DFT results

| crystal | space group | system | functional | result |
|---|---|---|---|---|
| α-AuTi3 | Pm-3m | - | PBEsol | DOS near E$_{F}$ (about ±0.2 eV) 1.574 states/eV per atom; Voigt–Reuss–Hill shear modulus 27.02 GPa; isotropic Young's modulus in the Voigt–Reuss–Hill (VRH) scheme 76.40 GPa; elastic stiffness constant C$_{11}$ 180.6 GPa; elastic stiffness constant C$_{12}$ 130.9 GPa; elastic stiffness constant C$_{44}$ 28.58 GPa |
| rock-salt ScN | Fm-3m | - | PBE | DOS near E$_{F}$ (about ±0.2 eV) 0.020 states/eV per atom; Voigt–Reuss–Hill shear modulus 159.0 GPa; isotropic Young's modulus in the Voigt–Reuss–Hill (VRH) scheme 378.2 GPa; elastic stiffness constant C$_{11}$ 398.1 GPa; elastic stiffness constant C$_{12}$ 104.8 GPa; elastic stiffness constant C$_{44}$ 167.9 GPa |
| TaNbCN | #156 | +2.4% biaxial (0001) strain at constant perpendicular cell length | r²SCAN+rVV10 | DOS near E$_{F}$ (about ±0.2 eV) 0.595 states/eV per atom |
| PtSiCSn | #156 | +1.5% biaxial (0001) strain at constant perpendicular cell length | optB88-vdW | DOS near E$_{F}$ (about ±0.2 eV) 0.402 states/eV per atom; total energy per atom referenced to zero strain 5.333 meV atom⁻¹; mean in-plane stress (negative in compression) 2.773 GPa |